Computed values

Crystal, Symmetry, Case, Functional, Remark, Result
wurtzite-stannite CZGeS, -, "bromine-on-sulfur substitution (site 2 of 3), 1 of 16 replaced", r²SCAN, -, net spin moment of the cell 1 μB; largest spin moment on one atom 0.204 μB
H6CoN2Cl2, "Imma, #74", "neutral nitrogen antisite on the chlorine site, 44-atom supercell", MS-PBEl, -, net spin moment of the cell 6 μB; largest spin moment on one atom 1.529 μB
gamma-Si3N4, Fd-3m, "Nb substituting for Si (6-fold site), 16.7% Nb", PBEsol+SOC, "doubtful: the moment doesn't fit the electron count, so bands are partly filled on this k-mesh", "net spin moment of the cell 0.641 μB; largest spin moment on one atom 0.422 μB; largest orbital moment on one atom, in size 0.007 μB"
delafossite copper(I) gallium oxide, "R-3m, #166", "vanadium-on-gallium substitution, x_V = 25%", mBEEF, -, net spin moment of the cell 2 μB; largest spin moment on one atom 1.933 μB; median energy of the optical transitions 5.007 eV